DFT results

r2SCAN run on low-density amorphous structure of InGaZnO4 at 4.75 grams per cubic centimetre, O atom (neighbours Zn at 2.01 Å (which has 3 O), Ga at 2.03 Å (3 O), In at 2.16 Å (5 O), In at 2.40 Å (6 O); 2.63 Å from the defect) at an O vacancy holding one H (charge -1; as H on metal; the missing O was bonded to 2 Ga and 1 Zn; nearest metals Zn at 1.7 Å, Ga at 1.7 Å, Ga at 2.9 Å, Ga at 3.5 Å and In at 3.8 Å) (remark: such values missed their lab check; a learned potential made the glass; metals trap two of the electrons, and in HSE06 such forms are almost never as stable as charge +1) finished: quadrupole coupling C_Q of ¹⁷O = 2.42 MHz, field-gradient asymmetry η = 0.08